First-principles data

HSE06 on r²SCAN geometries gives an O atom (bonded to 3 Ga; 2.49 Å from the defect) at an O vacancy with one H 2.2 Å away (charge -1; as H on metal; the missing O was bonded to 2 Ga and 1 Zn; the metals nearest to the vacant site are Ga at 1.2 Å, Zn at 1.9 Å, Ga at 2.4 Å, Ga at 2.7 Å and Zn at 3.1 Å) in amorphous Ga-Zn oxide (Ga:Zn = 2:1) (remark: such values missed their lab check; a learned potential made the glass; metals trap two of the electrons) a NQCC C_Q for ¹⁷O of 5.73 MHz.

LAK on r²SCAN geometries predicts that an O atom (bonded to 2 Ga and 1 Zn; 2.72 Å from the defect) at interstitial H (charge -1; as H on metal; nearest metals Zn at 1.7 Å, Ga at 1.7 Å, Zn at 2.5 Å, Ga at 2.9 Å and Ga at 3.1 Å) in gallium zinc oxide (amorphous, 5 Ga per 1 Zn) (remark: such values missed their lab check; a learned potential made the glass; usually not the lowest form at this charge) has a NQCC C_Q for ¹⁷O of -5.22 MHz.

r²SCAN with semicore states predicts that an O atom (bonded to 2 In and 1 Ga at 1.87 to 2.16 Å) in amorphous In-Ga-Zn oxide (In:Ga:Zn = 1:4:1) (defect-free, quenched sample 6) (remark: such values missed their lab check; a learned potential made the glass) has a NQCC C_Q for ¹⁷O of 5.52 MHz.

r²SCAN predicts that an O atom (of a hydroxyl; neighbours In at 2.16 Å (which has 6 O), In at 2.25 Å (5 O); H at 0.981 Å; 0.98 Å from the defect) at interstitial H (charge +1; as a hydroxyl; nearest metals In at 2.6 Å, In at 2.6 Å, In at 2.6 Å, In at 2.8 Å and In at 3.4 Å) in amorphous In-Zn oxide (In:Zn = 5:1) (remark: such values missed their lab check; a learned potential made the glass) has a NQCC C_Q for ¹⁷O of -5.30 MHz and an EFG asymmetry parameter η of 0.78.

HSE06 on r²SCAN geometries gives an O atom (bonded to 4 Zn; 2.91 Å from the defect) at an O vacancy holding one H (charge -1; as H on metal; the missing O was bonded to 1 In and 3 Zn; nearest metals Zn at 1.6 Å, Zn at 1.9 Å, In at 2.1 Å, Zn at 2.5 Å and Zn at 3.1 Å) in indium zinc oxide (amorphous, 1 In per 5 Zn) (remark: such values missed their lab check; a learned potential made the glass; it may ionize in a larger cell; metals trap two of the electrons, and in HSE06 such forms are almost never as stable as charge +1; the sign means little, as η is near 1) a NQCC C_Q for ¹⁷O of -2.26 MHz.

HSE06 on r²SCAN geometries gives an O atom (bonded to 3 In; to 4 In without the defect; 3.77 Å from the defect) at an O vacancy (charge +2; the missing O was bonded to 3 In and 1 Zn; nearest metals Zn at 1.8 Å, In at 2.5 Å, In at 2.7 Å, In at 2.7 Å and Zn at 3.0 Å) in indium zinc oxide (amorphous, 1 In per 1 Zn) (remark: such values missed their lab check; a learned potential made the glass; includes a lasting rearrangement of the glass) a NQCC C_Q for ¹⁷O of 3.49 MHz.

LAK on r²SCAN geometries predicts that an O atom (bonded to 3 Ga; 2.98 Å from the defect) at an O vacancy (charge 0; the missing O was bonded to 3 Ga; nearest metals Ga at 1.4 Å, Ga at 1.7 Å, Ga at 2.3 Å, Ga at 3.0 Å and Ga at 3.6 Å) in amorphous Ga2O3 (remark: such values missed their lab check; a learned potential made the glass) has a NQCC C_Q for ¹⁷O of 4.07 MHz.

r²SCAN with semicore states predicts that an O atom (bonded to 4 In at 2.15 to 2.25 Å) in amorphous In-Ga-Zn oxide (In:Ga:Zn = 4:1:1) (defect-free, quenched sample 7) (remark: such values missed their lab check; a learned potential made the glass) has a NQCC C_Q for ¹⁷O of 2.63 MHz.

HSE06 on r²SCAN geometries predicts that an O atom (bonded to 3 Ga; 2.71 Å from the defect) at interstitial H (charge -1; as H on metal; nearest metals Ga at 1.6 Å, In at 2.1 Å, Ga at 3.0 Å, Ga at 3.0 Å and Ga at 3.3 Å) in indium gallium oxide (amorphous, 1 In per 5 Ga) (remark: such values missed their lab check; a learned potential made the glass; usually not the lowest form at this charge) has a NQCC C_Q for ¹⁷O of 5.95 MHz.

HSE06 on r²SCAN geometries predicts that an O atom (bonded to 1 In, 2 Ga and 1 Zn; 3.21 Å from the defect) at interstitial H (charge -1; as a hydroxyl; nearest metals Ga at 2.4 Å, Zn at 2.6 Å, In at 3.0 Å, Ga at 3.1 Å and Ga at 3.5 Å) in amorphous indium gallium zinc oxide with an atomic ratio of In:Ga:Zn = 1:2:1 (remark: such values missed their lab check; a learned potential made the glass; it may ionize in a larger cell; metals trap two of the electrons, and in HSE06 such forms are almost never as stable as charge +1) has a NQCC C_Q for ¹⁷O of 4.56 MHz.

LAK on r²SCAN geometries gives an O atom (bonded to 2 In and 2 Zn; 3.05 Å from the defect) at an O vacancy holding one H (charge -1; as H on metal; the missing O was bonded to 2 In and 2 Zn; nearest metals In at 1.9 Å, Zn at 2.1 Å, Zn at 2.1 Å, In at 2.2 Å and Zn at 3.5 Å) in amorphous In-Zn oxide (In:Zn = 1:2) (remark: such values missed their lab check; a learned potential made the glass; it may ionize in a larger cell; metals trap two of the electrons, and in HSE06 such forms are almost never as stable as charge +1) a NQCC C_Q for ¹⁷O of -1.89 MHz.

LAK on r²SCAN geometries predicts that an O atom (bonded to 2 Ga and 1 Zn; 2.74 Å from the defect) at interstitial H (charge +1; as a hydroxyl; nearest metals Ga at 2.4 Å, Zn at 2.4 Å, Ga at 3.0 Å, Zn at 3.1 Å and Zn at 3.5 Å) in gallium zinc oxide (amorphous, 1 Ga per 1 Zn) (remark: such values missed their lab check; a learned potential made the glass) has a NQCC C_Q for ¹⁷O of 3.31 MHz.